## HCHO(ad) → CH2(ad) + O(ad) on EtCp/Ru(0001) (EtCp precoverage 1.9 × 10¹⁴ cm⁻²), slab cell with a surface area of 1.59 nm²
harmonic transition-state theory on optB88-vdW//rev-vdW-DF2 results
remark: the same calculation in rev-vdW-DF2 missed its lab check on clean surfaces' barriers
decadic logarithm of the forward rate coefficient in s⁻¹ at 200 °C: 4.2
decadic logarithm of the forward rate coefficient in s⁻¹ at 300 °C: 5.8
decadic logarithm of the forward rate coefficient in s⁻¹ at 400 °C: 6.9
log10 of the reverse reaction rate per site in s⁻¹ at unit coverages and 300 °C: -3.1

## the reaction SiCl* → Cl* + Si* on Mo(111)
harmonic transition-state theory on r²SCAN+rVV10//rev-vdW-DF2 results
remark: the same calculation in rev-vdW-DF2 missed its lab check on barriers; no saddle was found on the path
decadic logarithm of the forward rate coefficient in s⁻¹ at 200 °C: 13.0
decadic logarithm of the forward rate coefficient in s⁻¹ at 300 °C: 13.1
decadic logarithm of the forward rate coefficient in s⁻¹ at 400 °C: 13.1
log10 of the reverse reaction rate per site in s⁻¹ at unit coverages and 300 °C: 0.4

## reaction RhO(chd)* → Rh(chd)* + O* on Rh(111), chd: 1,3-cyclohexadiene
harmonic transition-state theory on rev-vdW-DF2 results
remark: this method missed its lab check on barriers
decadic logarithm of the forward rate coefficient in s⁻¹ at 200 °C: 11.5
decadic logarithm of the forward rate coefficient in s⁻¹ at 300 °C: 11.7
decadic logarithm of the forward rate coefficient in s⁻¹ at 400 °C: 11.8
log10 of the reverse reaction rate per site in s⁻¹ at unit coverages and 300 °C: 10.1

## bond scission in adsorbed CCCC to give 2 C2* on Ir(211)
harmonic transition-state theory on rev-vdW-DF2 results
remark: this method missed its lab check on barriers
decadic logarithm of the forward rate coefficient in s⁻¹ at 200 °C: 5.8
decadic logarithm of the forward rate coefficient in s⁻¹ at 300 °C: 7.1
decadic logarithm of the forward rate coefficient in s⁻¹ at 400 °C: 8.1
log10 of the reverse reaction rate per site in s⁻¹ at unit coverages and 300 °C: -1.5

## formation of MoCl* and NH2* from Mo(NH2)Cl* on the Mo/N-terminated (001) facet of β-phase Mo2N
harmonic transition-state theory on optB88-vdW//rev-vdW-DF2 results
remark: the same calculation in rev-vdW-DF2 missed its lab check on barriers; the program warned about an electronic state
decadic logarithm of the forward rate coefficient in s⁻¹ at 200 °C: 1.2
decadic logarithm of the forward rate coefficient in s⁻¹ at 300 °C: 3.4
decadic logarithm of the forward rate coefficient in s⁻¹ at 400 °C: 5.0